Computed values

[r2SCAN+rVV10] tetragonal BiMg₂ (space group P4/nmm): avg. Im ε_inter for λ from 800 to 2500 nm = 16